Calculated properties

| compound | system | functional | remark | result |
|---|---|---|---|---|
| Cl at the Σ5 (001) twist grain boundary in fcc Rh | substituting for Rh 0.7 Å from the boundary plane, one solute atom per 0.72 nm² | r²SCAN | this method missed its lab check | E_seg relative to a substitutional site in bulk Rh (negative if bound) -1.54 eV |
| interfacial Zr in the Rh(111)/Al2O3(0001) coincidence interface (alpha polymorph of Al2O3, Al-terminated) | Γ = 1/0.75 atoms/nm², 3:1 interface supercell, twisted by 30°, Al2O3 lattice strained -2.2% and -2.2% | RPBE | not checked against measurements; an idealized interface, with no sites tried inside the Al2O3; the cell's two interfaces act on each other across the thin layer; a lower structure may exist; a lower, rearranged form isn't counted | minimum segregation energy over all sites, relative to a substitutional site in bulk Rh (negative if bound) -0.34 eV |
| Mg at the Rh/TiN coincidence phase boundary with (111) planes facing each other and N-terminated TiN | Γ = 1/1.00 atoms/nm², 16:13 interface supercell, twisted by 13.9°, TiN lattice strained -0.4% and -0.4% | RPBE | not checked against measurements; an idealized interface, with no sites tried inside the TiN | minimum segregation energy over all sites, relative to a substitutional site in bulk Rh (negative if bound) -1.05 eV |
| Ru at the coincidence-site interface formed by Rh(111) and wurtzite-type AlN(000-1) with N termination | Γ = 1/0.75 atoms/nm², 4:3 interface supercell, twisted by 30°, AlN lattice strained -0.1% and -0.1% | r²SCAN | not checked against measurements; an idealized interface, with no sites tried inside the AlN | minimum segregation energy over all sites, relative to a substitutional site in bulk Rh (negative if bound) -0.08 eV |